Task: estimate the a dielectric-dependent hybrid+SOC result for Ba0.5Ca0.5SnO3/SrHfO3 on PrScO3(001) (remark: this method failed a lab check: barrier for electrons).
Answer: barrier height for electrons going from Ba<sub>0.5</sub>Ca<sub>0.5</sub>SnO<sub>3</sub> to SrHfO<sub>3</sub> 2.595 eV

Q: What does HSE06+SOC give for the Al<sub>0.625</sub>Ga<sub>0.375</sub>As<sub>0.0625</sub>Sb<sub>0.9375</sub>/Ga<sub>0.5625</sub>Al<sub>0.4375</sub>Sb interface (substrate: GaSb(001))?
A: The barrier height for electrons going from Al0.625Ga0.375As0.0625Sb0.9375 to Ga0.5625Al0.4375Sb is -0.087 eV, the barrier height for holes going from Al0.625Ga0.375As0.0625Sb0.9375 to Ga0.5625Al0.4375Sb is -0.124 eV, the calculated band gap of Al<sub>0.625</sub>Ga<sub>0.375</sub>As<sub>0.0625</sub>Sb<sub>0.9375</sub> is 1.330 eV and the calculated band gap of Ga0.5625Al0.4375Sb is 1.120 eV.

Task: estimate the HSE06+SOC result for AlAs0.5Sb0.5/In0.4375Al0.5625As on InP(001).
Answer: barrier height for electrons going from AlAs<sub>0.5</sub>Sb<sub>0.5</sub> to In<sub>0.4375</sub>Al<sub>0.5625</sub>As -0.316 eV, barrier height for holes going from AlAs<sub>0.5</sub>Sb<sub>0.5</sub> to In<sub>0.4375</sub>Al<sub>0.5625</sub>As 0.277 eV, calculated band gap of AlAs<sub>0.5</sub>Sb<sub>0.5</sub> 1.566 eV and calculated band gap of In<sub>0.4375</sub>Al<sub>0.5625</sub>As 1.528 eV

Task: estimate the HSE06+SOC result for In0.125Ga0.875Sb/In0.5Al0.5As0.4375Sb0.5625 on InP0.75Sb0.25(001).
Answer: barrier height for electrons going from In<sub>0.125</sub>Ga<sub>0.875</sub>Sb to In<sub>0.5</sub>Al<sub>0.5</sub>As<sub>0.4375</sub>Sb<sub>0.5625</sub> 0.040 eV, barrier height for holes going from In<sub>0.125</sub>Ga<sub>0.875</sub>Sb to In<sub>0.5</sub>Al<sub>0.5</sub>As<sub>0.4375</sub>Sb<sub>0.5625</sub> 0.492 eV, calculated band gap of In<sub>0.125</sub>Ga<sub>0.875</sub>Sb 0.488 eV and calculated band gap of In<sub>0.5</sub>Al<sub>0.5</sub>As<sub>0.4375</sub>Sb<sub>0.5625</sub> 1.019 eV

Task: estimate the HSE06+SOC result for the AlP<sub>0.5</sub>As<sub>0.5</sub>/Ga<sub>0.8125</sub>Al<sub>0.1875</sub>P interface (substrate: GaP(001)).
Answer: barrier height for electrons going from AlP0.5As0.5 to Ga0.8125Al0.1875P 0.467 eV, barrier height for holes going from AlP0.5As0.5 to Ga0.8125Al0.1875P -0.086 eV, calculated band gap of AlP0.5As0.5 1.852 eV and calculated band gap of Ga0.8125Al0.1875P 2.233 eV

Task: estimate the HSE06+SOC result for MgS/Zn0.4375Mg0.5625S on GaAs(110).
Answer: barrier height for electrons going from MgS to Zn<sub>0.4375</sub>Mg<sub>0.5625</sub>S -0.345 eV, barrier height for holes going from MgS to Zn<sub>0.4375</sub>Mg<sub>0.5625</sub>S -0.537 eV, calculated band gap of MgS 4.532 eV and calculated band gap of Zn<sub>0.4375</sub>Mg<sub>0.5625</sub>S 3.650 eV

Task: estimate the HSE06+SOC result for Al0.75Ga0.25As0.5625Sb0.4375/Al0.0625Ga0.9375As0.4375Sb0.5625 on InP(001).
Answer: barrier height for electrons going from Al<sub>0.75</sub>Ga<sub>0.25</sub>As<sub>0.5625</sub>Sb<sub>0.4375</sub> to Al<sub>0.0625</sub>Ga<sub>0.9375</sub>As<sub>0.4375</sub>Sb<sub>0.5625</sub> -0.345 eV, barrier height for holes going from Al<sub>0.75</sub>Ga<sub>0.25</sub>As<sub>0.5625</sub>Sb<sub>0.4375</sub> to Al<sub>0.0625</sub>Ga<sub>0.9375</sub>As<sub>0.4375</sub>Sb<sub>0.5625</sub> -0.421 eV, calculated band gap of Al<sub>0.75</sub>Ga<sub>0.25</sub>As<sub>0.5625</sub>Sb<sub>0.4375</sub> 1.544 eV and calculated band gap of Al<sub>0.0625</sub>Ga<sub>0.9375</sub>As<sub>0.4375</sub>Sb<sub>0.5625</sub> 0.777 eV

Q: What does HSE06+SOC give for the Ge0.25Si0.75/Sn0.09375Si0.90625 interface (substrate: Ge0.25Si0.75(001))?
A: The barrier height for electrons going from Ge0.25Si0.75 to Sn0.09375Si0.90625 is -0.074 eV, the barrier height for holes going from Ge0.25Si0.75 to Sn0.09375Si0.90625 is -0.128 eV, the calculated band gap of Ge0.25Si0.75 is 1.020 eV and the calculated band gap of Sn0.09375Si0.90625 is 0.818 eV.

Task: estimate the a dielectric-dependent hybrid+SOC result for the β-Ga<sub>1.75</sub>Al<sub>0.25</sub>O<sub>3</sub>/β-Ga<sub>2</sub>O<sub>3</sub> interface (substrate: β-AlGaO<sub>3</sub>(001)).
Answer: barrier height for electrons going from β-Ga1.75Al0.25O3 to β-Ga2O3 -0.199 eV, calculated band gap of β-Ga1.75Al0.25O3 5.453 eV and calculated band gap of β-Ga<sub>2</sub>O<sub>3</sub> 5.256 eV

Q: What does HSE06+SOC give for AlAs0.5625Sb0.4375/AlAs0.1875Sb0.8125 on InAs(001)?
A: The barrier height for electrons going from AlAs<sub>0.5625</sub>Sb<sub>0.4375</sub> to AlAs<sub>0.1875</sub>Sb<sub>0.8125</sub> is 0.291 eV, the barrier height for holes going from AlAs<sub>0.5625</sub>Sb<sub>0.4375</sub> to AlAs<sub>0.1875</sub>Sb<sub>0.8125</sub> is -0.110 eV, the calculated band gap of AlAs<sub>0.5625</sub>Sb<sub>0.4375</sub> is 1.291 eV and the calculated band gap of AlAs<sub>0.1875</sub>Sb<sub>0.8125</sub> is 1.472 eV.

Q: What does HSE06+SOC give for AlAs0.5Sb0.5/GaP0.5Sb0.5 on InP(001)?
A: The barrier height for electrons going from AlAs<sub>0.5</sub>Sb<sub>0.5</sub> to GaP<sub>0.5</sub>Sb<sub>0.5</sub> is -0.149 eV, the barrier height for holes going from AlAs<sub>0.5</sub>Sb<sub>0.5</sub> to GaP<sub>0.5</sub>Sb<sub>0.5</sub> is -0.350 eV, the calculated band gap of AlAs<sub>0.5</sub>Sb<sub>0.5</sub> is 1.566 eV and the calculated band gap of GaP<sub>0.5</sub>Sb<sub>0.5</sub> is 1.067 eV.

Q: What does HSE06+SOC give for Hg0.1875Mg0.8125Te/Zn0.25Mg0.75Te on Zn0.25Mg0.75Te(001)?
A: The barrier height for electrons going from Hg<sub>0.1875</sub>Mg<sub>0.8125</sub>Te to Zn<sub>0.25</sub>Mg<sub>0.75</sub>Te is 0.452 eV, the barrier height for holes going from Hg<sub>0.1875</sub>Mg<sub>0.8125</sub>Te to Zn<sub>0.25</sub>Mg<sub>0.75</sub>Te is 0.110 eV, the calculated band gap of Hg<sub>0.1875</sub>Mg<sub>0.8125</sub>Te is 2.057 eV and the calculated band gap of Zn<sub>0.25</sub>Mg<sub>0.75</sub>Te is 2.619 eV.

Q: What does HSE06+SOC give for the Al<sub>0.75</sub>Ga<sub>0.25</sub>As<sub>0.6875</sub>Sb<sub>0.3125</sub>/Ga<sub>0.5625</sub>In<sub>0.4375</sub>As interface (substrate: GaAs(001))?
A: The barrier height for electrons going from Al0.75Ga0.25As0.6875Sb0.3125 to Ga0.5625In0.4375As is -0.541 eV, the barrier height for holes going from Al0.75Ga0.25As0.6875Sb0.3125 to Ga0.5625In0.4375As is -0.014 eV, the calculated band gap of Al<sub>0.75</sub>Ga<sub>0.25</sub>As<sub>0.6875</sub>Sb<sub>0.3125</sub> is 1.339 eV and the calculated band gap of Ga0.5625In0.4375As is 0.784 eV.

Q: What does HSE06+SOC give for ZnSe0.0625Te0.9375/Hg0.125Zn0.875S0.1875Te0.8125 on Cd0.3125Mg0.6875Se(001)?
A: The barrier height for electrons going from ZnSe<sub>0.0625</sub>Te<sub>0.9375</sub> to Hg<sub>0.125</sub>Zn<sub>0.875</sub>S<sub>0.1875</sub>Te<sub>0.8125</sub> is -0.490 eV, the barrier height for holes going from ZnSe<sub>0.0625</sub>Te<sub>0.9375</sub> to Hg<sub>0.125</sub>Zn<sub>0.875</sub>S<sub>0.1875</sub>Te<sub>0.8125</sub> is 0.074 eV, the calculated band gap of ZnSe<sub>0.0625</sub>Te<sub>0.9375</sub> is 1.938 eV and the calculated band gap of Hg<sub>0.125</sub>Zn<sub>0.875</sub>S<sub>0.1875</sub>Te<sub>0.8125</sub> is 1.522 eV.

Q: What does HSE06+SOC give for Ge/Zn0.0625Mg0.9375S0.8125Se0.1875 on GaAs(110) (remark: this method failed a lab check: barrier for electrons)?
A: The barrier height for electrons going from Ge to Zn<sub>0.0625</sub>Mg<sub>0.9375</sub>S<sub>0.8125</sub>Se<sub>0.1875</sub> is 0.417 eV.

Task: estimate the HSE06+SOC result for the AlAs/GaSb<sub>0.25</sub>As<sub>0.75</sub> interface (substrate: GaAs(001)).
Answer: barrier height for electrons going from AlAs to GaSb0.25As0.75 -0.049 eV, barrier height for holes going from AlAs to GaSb0.25As0.75 -0.981 eV, calculated band gap of AlAs 1.971 eV and calculated band gap of GaSb0.25As0.75 0.941 eV

Task: estimate the HSE06+SOC result for In0.625Al0.375As0.875Sb0.125/InP on InP(001).
Answer: barrier height for electrons going from In<sub>0.625</sub>Al<sub>0.375</sub>As<sub>0.875</sub>Sb<sub>0.125</sub> to InP -0.021 eV, barrier height for holes going from In<sub>0.625</sub>Al<sub>0.375</sub>As<sub>0.875</sub>Sb<sub>0.125</sub> to InP 0.510 eV, calculated band gap of In<sub>0.625</sub>Al<sub>0.375</sub>As<sub>0.875</sub>Sb<sub>0.125</sub> 0.896 eV and calculated band gap of InP 1.384 eV

Task: estimate the HSE06+SOC result for the GaAs/Ga<sub>0.4375</sub>Al<sub>0.5625</sub>As interface (substrate: GaAs(110)).
Answer: barrier height for electrons going from GaAs to Ga0.4375Al0.5625As 0.317 eV, barrier height for holes going from GaAs to Ga0.4375Al0.5625As 0.321 eV, calculated band gap of GaAs 1.304 eV and calculated band gap of Ga0.4375Al0.5625As 1.943 eV

Task: estimate the a dielectric-dependent hybrid+SOC result for KTaO3/CaHf0.5Sn0.5O3 on CaHf0.5Sn0.5O3(001) (remark: this method failed a lab check: barrier for electrons).
Answer: barrier height for electrons going from KTaO<sub>3</sub> to CaHf<sub>0.5</sub>Sn<sub>0.5</sub>O<sub>3</sub> 2.572 eV

Task: estimate the a dielectric-dependent hybrid+SOC result for the β-Ga<sub>1.5</sub>Al<sub>0.5</sub>O<sub>3</sub>/β-Al<sub>0.25</sub>In<sub>0.5</sub>Ga<sub>1.25</sub>O<sub>3</sub> interface (substrate: β-Ga<sub>2</sub>O<sub>3</sub>(010)).
Answer: barrier height for electrons going from β-Ga1.5Al0.5O3 to β-Al0.25In0.5Ga1.25O3 -0.777 eV, calculated band gap of β-Ga1.5Al0.5O3 5.440 eV and calculated band gap of β-Al<sub>0.25</sub>In<sub>0.5</sub>Ga<sub>1.25</sub>O<sub>3</sub> 4.582 eV

Task: estimate the a dielectric-dependent hybrid+SOC result for the SrHfO<sub>3</sub>/LaY<sub>0.25</sub>Sc<sub>0.75</sub>O<sub>3</sub> interface (substrate: KTaO<sub>3</sub>(001)) (remark: this method failed a lab check: barrier for electrons).
Answer: barrier height for electrons going from SrHfO3 to LaY0.25Sc0.75O3 0.574 eV

Task: estimate the HSE06+SOC result for the MgS/Zn<sub>0.8125</sub>Cd<sub>0.1875</sub>S<sub>0.5625</sub>Te<sub>0.4375</sub> interface (substrate: GaAs(001)).
Answer: barrier height for electrons going from MgS to Zn<sub>0.8125</sub>Cd<sub>0.1875</sub>S<sub>0.5625</sub>Te<sub>0.4375</sub> -0.450 eV, barrier height for holes going from MgS to Zn<sub>0.8125</sub>Cd<sub>0.1875</sub>S<sub>0.5625</sub>Te<sub>0.4375</sub> -2.264 eV, calculated band gap of MgS 4.534 eV and calculated band gap of Zn<sub>0.8125</sub>Cd<sub>0.1875</sub>S<sub>0.5625</sub>Te<sub>0.4375</sub> 1.820 eV

Task: estimate the HSE06+SOC result for Ge/Si0.5Ge0.375Sn0.125 on Ge(001).
Answer: barrier height for electrons going from Ge to Si<sub>0.5</sub>Ge<sub>0.375</sub>Sn<sub>0.125</sub> -0.156 eV, barrier height for holes going from Ge to Si<sub>0.5</sub>Ge<sub>0.375</sub>Sn<sub>0.125</sub> 0.253 eV, calculated band gap of Ge 0.716 eV and calculated band gap of Si<sub>0.5</sub>Ge<sub>0.375</sub>Sn<sub>0.125</sub> 0.813 eV

Q: What does HSE06+SOC give for the Ge<sub>0.34375</sub>Si<sub>0.65625</sub>/Si interface (substrate: Si<sub>0.75</sub>Ge<sub>0.25</sub>(110))?
A: The barrier height for electrons going from Ge0.34375Si0.65625 to Si is -0.175 eV, the barrier height for holes going from Ge0.34375Si0.65625 to Si is 0.252 eV, the calculated band gap of Ge0.34375Si0.65625 is 0.975 eV and the calculated band gap of Si is 1.052 eV.

Q: What does HSE06+SOC give for the ZnTe/In<sub>0.375</sub>Al<sub>0.625</sub>P<sub>0.25</sub>Sb<sub>0.75</sub> interface (substrate: GaSb(110)) (remark: this method failed a lab check: barrier for electrons)?
A: The barrier height for electrons going from ZnTe to In<sub>0.375</sub>Al<sub>0.625</sub>P<sub>0.25</sub>Sb<sub>0.75</sub> is -0.212 eV.

Q: What does a dielectric-dependent hybrid+SOC give for β-Al0.75In0.5Ga0.75O3/β-Al0.75In0.25GaO3 on β-Ga2O3(001)?
A: The barrier height for electrons going from β-Al<sub>0.75</sub>In<sub>0.5</sub>Ga<sub>0.75</sub>O<sub>3</sub> to β-Al<sub>0.75</sub>In<sub>0.25</sub>GaO<sub>3</sub> is 0.353 eV, the calculated band gap of β-Al<sub>0.75</sub>In<sub>0.5</sub>Ga<sub>0.75</sub>O<sub>3</sub> is 4.990 eV and the calculated band gap of β-Al<sub>0.75</sub>In<sub>0.25</sub>GaO<sub>3</sub> is 5.496 eV.

Q: What does HSE06+SOC give for the Zn<sub>0.5</sub>Mg<sub>0.5</sub>S<sub>0.625</sub>Se<sub>0.375</sub>/ZnSe interface (substrate: ZnSe(110))?
A: The barrier height for electrons going from Zn<sub>0.5</sub>Mg<sub>0.5</sub>S<sub>0.625</sub>Se<sub>0.375</sub> to ZnSe is -0.238 eV, the barrier height for holes going from Zn<sub>0.5</sub>Mg<sub>0.5</sub>S<sub>0.625</sub>Se<sub>0.375</sub> to ZnSe is -0.753 eV, the calculated band gap of Zn<sub>0.5</sub>Mg<sub>0.5</sub>S<sub>0.625</sub>Se<sub>0.375</sub> is 3.314 eV and the calculated band gap of ZnSe is 2.323 eV.

Task: estimate the a dielectric-dependent hybrid+SOC result for the β-Ga0.75Al1.25O3/β-In0.25Al0.75GaO3 interface (substrate: β-Ga0.75Al1.25O3(010)).
Answer: barrier height for electrons going from β-Ga0.75Al1.25O3 to β-In0.25Al0.75GaO3 -0.893 eV, calculated band gap of β-Ga0.75Al1.25O3 6.737 eV and calculated band gap of β-In0.25Al0.75GaO3 5.682 eV

Task: estimate the a dielectric-dependent hybrid+SOC result for NaTaO3/KNbO3 on NaTaO3(001) (remark: this method failed a lab check: barrier for electrons).
Answer: barrier height for electrons going from NaTaO<sub>3</sub> to KNbO<sub>3</sub> -1.183 eV

Q: What does HSE06+SOC give for the Zn<sub>0.9375</sub>Cd<sub>0.0625</sub>S<sub>0.375</sub>Te<sub>0.625</sub>/Cd<sub>0.5</sub>Hg<sub>0.5</sub>S interface (substrate: InP(001))?
A: The barrier height for electrons going from Zn0.9375Cd0.0625S0.375Te0.625 to Cd0.5Hg0.5S is -1.416 eV, the barrier height for holes going from Zn0.9375Cd0.0625S0.375Te0.625 to Cd0.5Hg0.5S is 0.771 eV, the calculated band gap of Zn<sub>0.9375</sub>Cd<sub>0.0625</sub>S<sub>0.375</sub>Te<sub>0.625</sub> is 1.805 eV and the calculated band gap of Cd0.5Hg0.5S is 1.161 eV.

Task: estimate the HSE06+SOC result for the MgS/ZnS<sub>0.6875</sub>Se<sub>0.0625</sub>Te<sub>0.25</sub> interface (substrate: MgS(001)).
Answer: barrier height for electrons going from MgS to ZnS<sub>0.6875</sub>Se<sub>0.0625</sub>Te<sub>0.25</sub> -0.414 eV, barrier height for holes going from MgS to ZnS<sub>0.6875</sub>Se<sub>0.0625</sub>Te<sub>0.25</sub> -1.877 eV, calculated band gap of MgS 4.539 eV and calculated band gap of ZnS<sub>0.6875</sub>Se<sub>0.0625</sub>Te<sub>0.25</sub> 2.248 eV

Q: What does a dielectric-dependent hybrid+SOC give for the La<sub>0.5</sub>Y<sub>0.5</sub>Al<sub>0.5</sub>Sc<sub>0.5</sub>O<sub>3</sub>/Ba<sub>0.5</sub>Ca<sub>0.5</sub>Sn<sub>0.25</sub>Ge<sub>0.75</sub>O<sub>3</sub> interface (substrate: La<sub>0.5</sub>Y<sub>0.5</sub>Al<sub>0.5</sub>Sc<sub>0.5</sub>O<sub>3</sub>(001)) (remark: this method failed a lab check: barrier for electrons)?
A: The barrier height for electrons going from La<sub>0.5</sub>Y<sub>0.5</sub>Al<sub>0.5</sub>Sc<sub>0.5</sub>O<sub>3</sub> to Ba<sub>0.5</sub>Ca<sub>0.5</sub>Sn<sub>0.25</sub>Ge<sub>0.75</sub>O<sub>3</sub> is -4.023 eV.